According to mBEEF, CaCrMoO6 in Cm, No. 8 (remark: doubtful: it includes the strain energy of another functional's geometry) has an energy of mixing from CaCr2O6 and CaMo2O6 in the C2/m structure of -38.18 meV/atom.